Simulation summary

When tetragonal Ga2 Mg29 Te32 (space group P-42m) is calculated with r2SCAN+rVV10, the ρ<sub>calc</sub> is 3.89 g/cc and the decomposition energy ΔE<sub>d</sub> (compound minus competing phases) is 27 meV per atom. When triclinic Ag1 Al7 Bi1 Cu15 Ga8 Te32 (space group P1) is calculated with HSEsol, the ρ<sub>calc</sub> is 5.83 g/cc and the decomposition energy ΔE<sub>d</sub> (compound minus competing phases) is 24 meV per atom. We ran r2SCAN on In8V7O28(NO4) (space group Cmm2) and found that its ρ<sub>calc</sub> is 4.71 g/cc, its decomposition energy ΔE<sub>d</sub> (compound minus competing phases) is 54 meV per atom and its cohesive energy E<sub>c</sub> is 5.13 eV atom⁻¹. Experimentally, Nb1 Sn2 (Fddd) has a density of 8.08 g/cm³. We ran r2SCAN on tetragonal Nb1 Sn2 (space group I4/mcm) and found that its ρ<sub>calc</sub> is 8.13 g/cc, its decomposition energy ΔE<sub>d</sub> (compound minus competing phases) is 40 meV per atom, its cohesive energy E<sub>c</sub> is 4.35 eV atom⁻¹ and its density of states at the Fermi energy is 0.64 per eV per atom. We ran r2SCAN on rhombohedral C4 Hf3 Nb1 (space group R-3m) and found that its ρ<sub>calc</sub> is 11.56 g/cc, its decomposition energy ΔE<sub>d</sub> (compound minus competing phases) is 5 meV per atom, its cohesive energy E<sub>c</sub> is 7.98 eV atom⁻¹ and its density of states at the Fermi energy is 0.23 per eV per atom. We ran r2SCAN on cubic Cu1 Ru1 Y2 (space group Fm-3m) and found that its ρ<sub>calc</sub> is 7.09 g/cc, its decomposition energy ΔE<sub>d</sub> (compound minus competing phases) is 10 meV per atom, its cohesive energy E<sub>c</sub> is 4.91 eV atom⁻¹ and its density of states at the Fermi energy is 0.54 per eV per atom. Experimentally, LiOH(H2O) (C2/m) has a density of 1.51 g/cm³ (293 K). We ran r2SCAN+D4 on LiOH·H2O (space group Ima2) and found that its ρ<sub>calc</sub> is 1.56 g/cc and its decomposition energy ΔE<sub>d</sub> (compound minus competing phases) is 19 meV per atom. We ran optB86b-vdW on delafossite NdCuO<sub>2</sub> and found that its ρ<sub>calc</sub> is 5.78 g/cc and its decomposition energy ΔE<sub>d</sub> (compound minus competing phases) is 45 meV per atom. We ran r2SCAN+rVV10 on AgGa4As3Se2 (space group I-4m2) and found that its ρ<sub>calc</sub> is 5.48 g/cc, its decomposition energy ΔE<sub>d</sub> (compound minus competing phases) is 14 meV per atom and its cohesive energy E<sub>c</sub> is 3.44 eV atom⁻¹. As measured, ZrV2O7 (Pa-3) has a density of 3.0223 g/cm³ (cubic, ceramic, 300 K, XRD Rietveld refinement). We ran r2SCAN on cubic zirconium vanadate (space group Pa-3) and found that its ρ<sub>calc</sub> is 2.86 g/cc, its decomposition energy ΔE<sub>d</sub> (compound minus competing phases) is -35 meV per atom and its cohesive energy E<sub>c</sub> is 6.38 eV atom⁻¹. When rhombohedral Al2 Bi1 La1 O6 (space group R3) is calculated with r2SCAN, the ρ<sub>calc</sub> is 7.55 g/cc, the decomposition energy ΔE<sub>d</sub> (compound minus competing phases) is 34 meV per atom and the cohesive energy E<sub>c</sub> is 5.98 eV atom⁻¹. When trigonal Hf3 Hg2 N5 Pb1 Sc3 (space group P3m1) (spin polarization neglected) is calculated with r2SCAN, the ρ<sub>calc</sub> is 10.53 g/cc, the cohesive energy E<sub>c</sub> is 5.72 eV atom⁻¹ and the density of states at the Fermi energy is 0.275 per eV per atom. When In2SbAs (space group P212121) is calculated with r2SCAN+rVV10, the ρ<sub>calc</sub> is 5.77 g/cc and the cohesive energy E<sub>c</sub> is 2.99 eV atom⁻¹. When BaMn2Bi2 (space group I4/mmm) is calculated with r2SCAN+rVV10, the ρ<sub>calc</sub> is 7.54 g/cc, the decomposition energy ΔE<sub>d</sub> (compound minus competing phases) is -9 meV per atom and the cohesive energy E<sub>c</sub> is 3.39 eV atom⁻¹. We ran r2SCAN on LiMo10N12 (space group P-31m) and found that its ρ<sub>calc</sub> is 8.14 g/cc, its cohesive energy E<sub>c</sub> is 5.50 eV atom⁻¹ and its density of states at the Fermi energy is 0.263 per eV per atom. When cubic Ba1 Cu1 Si1 (space group P2<sub>1</sub>3) is calculated with r2SCAN, the ρ<sub>calc</sub> is 5.25 g/cc, the decomposition energy ΔE<sub>d</sub> (compound minus competing phases) is 21 meV per atom, the cohesive energy E<sub>c</sub> is 3.89 eV atom⁻¹ and the density of states at the Fermi energy is 0.45 per eV per atom.